Computed values

Within LAK, Ca1 Fe1 O6 Sb2 [#146] is found to have a calculated energy gap of 0.00 eV.

In1 S2 Sb1 [#160] was studied in HSE, where its calculated energy gap equals 0.74 eV.

Within rSCAN, ScSi2 [I4/mmm] is found to have a calculated energy gap of 0.00 eV.

Ge5 Si3 [#160] (under biaxial strain of +3% in the (0001) plane) was studied in B3PW91, where its calculated energy gap equals 0.91 eV.

Bi1 Li7 O6 [#146] (in the unit cell of Li7NbO6) was studied in PBE0, where its calculated energy gap equals 4.91 eV.

Within LDA, Nb2 Sn3 Te10 [#164] is found to have a calculated energy gap of 0.00 eV.

Within HISS+SOC, C2 Cr1 N2 W3 [#156] is found to have a calculated energy gap of 0.00 eV.

Within r²SCAN, RbK2Ag3C6 [C2/m] is found to have a calculated energy gap of 2.63 eV.

Within GW (G0W0 from r2SCAN), InAlO3 [R3c] (-1.5% biaxial strain in the (0001) plane, other dimensions held) is found to have a calculated energy gap of 4.75 eV.

PdNb2S6 [C2/m] (+2.4% biaxial strain in the (010) plane) was studied in r2SCAN+D3(BJ), where its calculated energy gap equals 0.00 eV.

Within TASK, Ca4 Ge1 S3 Te2 [#5] is found to have a calculated energy gap of 2.83 eV.

Br6 Pd1 S2 [#2] was studied in r2SCAN+rVV10, where its calculated energy gap equals 1.26 eV.

Co1 Ni6 Pt1 [#187] was studied in HSE (remark: doubtful: the cell isn't fully relaxed), where its calculated energy gap equals 0.00 eV.

Within LDA, Al4 Rh1 Ru2 [#166] is found to have a calculated energy gap of 0.00 eV.

O4 Pb2 Zr1 [#139] (in the unit cell of Ba2ZrO4) was studied in LDA, where its calculated energy gap equals 1.68 eV.

β′-TaRu (under biaxial strain of +1% in the (100) plane) was studied in HSE, where its calculated energy gap equals 0.00 eV.

Cr2O [Pbcn] (on the lattice of Cr2N) was studied in HSE, where its calculated energy gap equals 0.00 eV.

Within vdW-DF-cx, Nb1 Se8 Sn2 Ti1 [#156] (under biaxial strain of -2% in the (0001) plane) is found to have a calculated energy gap of 0.00 eV.

Mg2SnHgSe4 [C2/m] was studied in GGA-PBEsol, where its calculated energy gap equals 0.00 eV.

Within M06-SX, Na2CO3 [P63/mmc] (-0.5% biaxial strain in the (0001) plane) is found to have a calculated energy gap of 5.29 eV.

Within HSE, Ca1 Ga4 O7 [#15] (sheared by +4.5% between the [100] and [010] axes) (remark: doubtful: the cell may not be fully relaxed) is found to have a calculated energy gap of 4.43 eV.

Within GGA-PBEsol, Ge1 La2 Ni4 Sb3 [#115] is found to have a calculated energy gap of 0.00 eV.

Al1 Nb1 Zn2 [#123] was studied in HSE, where its calculated energy gap equals 0.00 eV.

Within LDA, Ag2 Sc2 Se1 Te3 [#7] (in the unit cell of Ag2In2Te3Se) is found to have a calculated energy gap of 1.48 eV.